gaseous CoCp(CO)(NH3)⁺, doublet, cation of: ammine(carbonyl)(cyclopentadienyl)cobalt by r²SCAN-D4//ωB97X-D3(BJ) -> electronic energy of the quartet relative to the doublet 1.02 eV
wurtzite Al₀.₇₅Sc₀.₂₅N alloyed with La at 16.7% of the cation sites, cell relaxed to zero stress, single Al₂₈Sc₁₂La₈N₄₈ SQS, all units switched together via the layered hexagonal phase by LDA (remark: not checked against measurements) -> switching barrier 138.4 meV per formula unit, energy of the reversed state relative to the start, with the dopants left in place -6.6 meV per formula unit, spontaneous polarization (half the charge switched along c) 104.0 μC/cm²
AsGa, H_As, defect charge +2, H in a relaxed off-site position, scattering by free carriers excluded, 1e20 defects per cm³, at 300 K within the RTA by r²SCAN + T-matrix and Boltzmann transport (remark: this method missed its lab check on dopants that give free carriers; the defect's scattering is probably a little low; rough, as an atom is too loosely held to be harmonic) -> phonon frequency (below which 50% of the heat is carried) 1.3 THz, phonon mean free path (below which 50% of the heat is carried) 58 nm
perovskite compound BaZrO₃, (001) film at +2% biaxial strain, space group Fmmm, pseudocubic axes a ≤ b, single domain at 0 K and fixed strain by r²SCAN+rVV10 with PBEsol's Born charges and ε∞ (remark: not checked against measurements) -> mean static permittivity 80.6, static permittivity normal to the film 39.2, static permittivity along a 94.8, static permittivity along b 108, static permittivity along c 39.2
decomposition of adsorbed Al(iPr-amd)(C₂H₅)₂ to adsorbed Al(C₂H₅)₂ and adsorbed N,N'-diisopropylacetamidinate on the NiAl(110) surface terminated by both aluminum and nickel, iPr-amd: N,N'-diisopropylacetamidinate by rev-vdW-DF2 (remark: this method puts whole depositions too far uphill) -> reaction energy (each species adsorbed separately) -0.27 eV
RuSi [Pm-3m], interstitial F, under 1 bar of F2, if no compound forms by r2SCAN (remark: not checked against measurements) -> log10 of the solubility in F atoms per host atom (100 °C) -35.8, log10 of the solubility in F atoms per host atom (400 °C) -21.6, log10 of the solubility in F atoms per host atom (800 °C) -15.0
ferroelectric LiTaO3 [R3c], Ga on Li's site by r²SCAN with HSE06 band edges (remark: a further charge may be stable) -> highest stable charge 2 e, lowest stable charge 0.00 e
the gas-phase dissociative ionization e⁻ + Rh(MeCp)(C2H4)2 → Rh(MeCp)(C2H4) + C2H4⁺ + 2 e⁻ by r²SCAN-D4//ωB97X-D3(BJ) (remark: not checked against measurements) -> thermochemical threshold energy at 0 K 11.95 eV
Al4Ca [I4/mmm], jump of one host Al atom into a neighboring Al vacancy, 2.65 Å jump with fractional vector 0, 0.5, 0.14, from the 4d Al site to the 4e Al site by r²SCAN + a wind-force scattering model (remark: this method missed its lab check; the scattering model may not suit this case) -> electron-wind coefficient K, the wind's effective charge times the resistivity (negative if pushed along the electron flow) (current along the jump) -92 μΩ cm, electron-wind coefficient K, the wind's effective charge times the resistivity (negative if pushed along the electron flow) (current along c) 30 μΩ cm, electron-wind coefficient K, the wind's effective charge times the resistivity (negative if pushed along the electron flow) (current across c) -152 μΩ cm
amorphous InGaZnO4 (cooled at 3 K/ps), H atom (of a hydroxyl; nearest O at 0.997 and 1.74 Å; its O has In at 2.19 Å (which has 6 O), In at 2.20 Å (5 O), In at 2.29 Å (5 O)) at interstitial H (charge +1; as a hydroxyl; nearest metals In at 2.5 Å, In at 2.7 Å, In at 2.7 Å, Zn at 2.7 Å and Ga at 2.7 Å) by HSE06 on r²SCAN geometries (remark: such values missed their lab check, which had only other elements; a learned potential made the glass) -> quadrupole coupling C_Q of ²H 0.202 MHz, field-gradient asymmetry η 0.04
HfO2 on In-terminated InP(001), O atom (bonded to 1 Hf at 2.02 Å and 2 In at 2.08 to 2.19 Å; 0.3 Å into the amorphous HfO2 from the interface) in a stack by HSE06 ΔSCF (remark: atoms' shifts narrowly missed their lab check; one small model of the interface) -> core-level O 1s binding-energy shift (relative to the mean line inside the amorphous HfO2) 0.04 eV
free-standing (110) slab of polar orthorhombic (Pca21) ZrO₂ with 10 cation layers, c as the polar axis, unpassivated by one-shot HSE06 on r²SCAN+rVV10 orbitals and geometries (remark: not checked against measurements; the k-mesh can miss a band edge) -> electron affinity (from the bulk band edge, mean of both faces) 1.25 eV
transition state of the gas-phase reaction HfCp2Cl2 + SiH3OSiOSiH3 → Hf(SiCl(OSiH3)2)Cp2Cl, singlet path; second reactant: a molecular model of a twofold Si, which is a silylene; surface modeled: silica by ωB97X-D3(BJ) -> Hf-Cl distance (breaking bond) 2.53 Å, Hf-Cl Mayer bond order (breaking bond) 0.67, Hf-Si distance (forming bond) 3.18 Å, Hf-Si Mayer bond order (forming bond) 0.43, Si-Cl distance (forming bond) 2.62 Å, Si-Cl Mayer bond order (forming bond) 0.39
4H-CSi, C-vacancy-assisted migration of C-site N, path: the lowest for long-range travel within one plane, charge +2 by r2SCAN (remark: a rival form or path lies close; the pair may not be bound; not checked against measurements) -> migration volume (positive if pressure raises the barrier) 3.8 Å³
gaseous BeF⁻, singlet, anion of: beryllium monofluoride by ωB97X-D3(BJ) -> Be-F distance 1.427 Å
gaseous Al(CH2CHCH2)(CH3)2, 10 Pa in 100 Pa N₂ by unimolecular rate theory on CCSD(T)//PBE0-D3(BJ) (remark: the same calculation in ωB97M-V missed its lab check on main-group rates) -> log10 of an upper bound on the total one-step unimolecular decomposition rate in s⁻¹ (100 °C) -13.4, log10 of an upper bound on the total one-step unimolecular decomposition rate in s⁻¹ (200 °C) -7.8, log10 of an upper bound on the total one-step unimolecular decomposition rate in s⁻¹ (300 °C) -4.1, log10 of an upper bound on the total one-step unimolecular decomposition rate in s⁻¹ (400 °C) -1.5, temperature at which an upper bound on the total one-step unimolecular decomposition rate reaches 0.01 s⁻¹ 380 °C
amorphous SiO₂ with 4.1 OH per 100 Å² of surface, reaction O-H* + SiMe3(NMe2) → O-SiMe3* + HNMe2 (SiMe3(NMe2) = (dimethylamino)trimethylsilane), 1.45 nm² supercell by r²SCAN+rVV10 (remark: one patch of a glass that a learned potential made; the slab has a lower form) -> length of the new Si-O bond in the product 1.68 Å
gas-phase dissociative electron attachment e⁻ + Htriaz → (CH3)2CHNNNH + iPr⁻, parent molecule: 1,3-diisopropyltriazene by B2GP-PLYP-D3(BJ)//ωB97X-D3(BJ) (remark: not checked against measurements) -> thermochemical threshold energy at 0 K 3.64 eV
amorphous phase of In-Ga-Zn-O with 1:3:2 cation stoichiometry, O atom (bonded to 1 In, 1 Ga and 1 Zn; 2.98 Å from the defect) at interstitial H (charge -1; as a hydroxyl; nearest metals Ga at 2.4 Å, Zn at 2.7 Å, Ga at 2.9 Å, In at 3.1 Å and In at 3.2 Å) by r2SCAN (remark: not checked against measurements; a learned potential made the glass; metals trap two of the electrons, and in HSE06 such forms are almost never as stable as charge +1; includes a lasting rearrangement of the glass; without the cell's charged background, about 0.2 eV higher per unit of positive charge; with the core hole its sign may differ) -> initial-state O 1s binding-energy shift (relative to its element's mean in the defect-free film) 0.08 eV, initial-state O 1s binding-energy shift (relative to the same atom without the defect) 0.07 eV
V_OH defect (one H inside an O vacancy) in a-In-Ga-Zn-O with In:Ga:Zn = 3:2:1, mean across sites, E_F at CBM, reservoirs ½O₂ and ½H₂ by HISS (remark: a learned potential made the glass; not checked against measurements; some of its traps are shallow in r2SCAN, and may ionise in a larger cell) -> formation energy (charge -1) 4.61 eV
Ru (0001), bare, reaction Ru(tmm)(CO)3 → C7H5O3Ru* + H* (by C-H scission; Ru(tmm)(CO)3 = tricarbonyl(trimethylenemethane)ruthenium) at a full inhibitor layer of acetic acid (bound by AcOH → C2H3O2* + ½ H2; 7.6 per nm²), surface cell area 1.57 nm², p = 10 Pa by transition-state theory on optB88-vdW//r²SCAN+rVV10 (remark: not checked against measurements; from a constrained structure, not a true saddle; the inhibitors move aside, over an unknown barrier; with estimated vibrations) -> log10 of the rate constant of the reaction from the adsorbed state in s⁻¹ (250 °C) -41.0
oxygen vacancy in amorphous In–Ga–Zn–O (In:Ga:Zn = 1:1:4), site-averaged value by DD-PBE0 (remark: a learned potential made the glass; may be too deep; leaves out levels buried in the valence band, so may be too shallow; some of its traps are shallow in r2SCAN, and may ionise in a larger cell) -> filled Kohn-Sham defect level relative to the conduction band minimum (charge 0) -2.23 eV
CH₃C(CH₂)NCHCNC* → CH₃C(CH₂)NCHC* + CN* over Ni-terminated δ-Ni₂Si (100) (b < a < c) by optB88-vdW//rev-vdW-DF2 (remark: the same calculation in rev-vdW-DF2 missed its lab check) -> activation barrier from the adsorbed reactant 0.81 eV
Al₃Ta [#139], (103) surface, outer planes as cut: Al/Ta/Al/Al at depths of 0.0/0.6/1.1/1.7 Å, axes: 3.8 × 3.8 × 8.6 Å by rev-vdW-DF2 (remark: not checked against measurements) -> work function 4.5 eV; vs measured: Al3Ta (phase not stated): work function = 3 eV (1500 K, approximate)
gaseous Sn(OH)(dmamp), name: (1-dimethylamino-2-methyl-2-propoxo)(hydroxo)tin by ωB97M-V without VV10//ωB97X-D3(BJ) (remark: not checked against measurements) -> mean static electronic polarizability 19.5 Å³
free-standing (1̄11) slab of monoclinic (P21/c) HfO₂ with 8 cation layers, 4 O removed per 44 Å² of each surface, with 2 F added in place of each by r²SCAN+rVV10 (remark: not checked against measurements) -> mean cation Bader charge in cation layer 1 (counted from the surface, mean of both faces) 2.73 e, mean cation Bader charge in cation layer 2 (counted from the surface, mean of both faces) 2.66 e, mean cation Bader charge in cation layer 3 (counted from the surface, mean of both faces) 2.66 e, mean cation Bader charge in cation layer 4 (counted from the surface, mean of both faces) 2.66 e
self-trapped hole center in the peroxide configuration (q = +2) in amorphous In-Ga-Zn oxide (2:3:1 cation ratio), on atoms within a few Å of an O site at the top of the valence band, originally bonded to Ga at 1.89 Å, Zn at 2.12 Å, In at 2.24 Å, In at 2.33 Å by HSE06 (remark: a learned potential made the glass; not checked against measurements, and a related check on crystals missed; one site in one model) -> transition level below conduction band (+2/0) 2.04 eV, transition level above valence band (+2/0) 0.69 eV
Lu3Ni8Al [P63/mmc], r2SCAN structure by LAK -> mean Fermi velocity 2.21 ×10⁵ m/s
[Sb(C₂H₃O₂)(OH)₃]⁻ in aqueous solution, seesaw, singlet, ligand bound by 1 carboxyl O; ligand, in any protonation state: acetate by ωB97M-V/SMD//B3LYP-D4 with 12 explicit outer waters -> total intrinsic atomic orbital charge on the outer waters -0.43 e
corundum (Al₂O₃), interstitial Ga diffusion, path: the lowest for long-range travel, charge +1 by r2SCAN (remark: a rival form or path lies close; not checked against measurements) -> lowest principal value of the saddle's elastic dipole less the ground state's orientation average (positive if it expands the crystal) -7.7 eV, middle principal value of the saddle's elastic dipole less the ground state's orientation average (positive if it expands the crystal) 1.8 eV, highest principal value of the saddle's elastic dipole less the ground state's orientation average (positive if it expands the crystal) 5.5 eV
gas-phase reaction RuCl(OH)⁻ → Ru(OH) + Cl⁻ by ωB97M-V//ωB97X-D3(BJ) (remark: not checked against measurements) -> dissociation energy at 0 K 2.65 eV
interstitial H near the SiO₂/Si(001) interface, 7.1 Å on the Si side of interface 1, coordinated by 2 Si at charge +1 and by 1 Si at charge -1 by r2SCAN (remark: one site in one model; shallow levels aren't counted; its depth differs with its charge) -> stable charge with the Fermi level at the VBM of Si 1 e, stable charge with the Fermi level at the CBM of Si -1 e